DFT results

| formula | functional | valence-band edge of KYS2 above that of BaO2H2 [eV] | conduction-band edge of KYS2 above that of BaO2H2 [eV] |
|---|---|---|---|
| R-3m KYS2(0001) on P21/c BaO2H2(001) | r²SCAN+rVV10 with HSE06 band edges | 1.74 | -1.48 |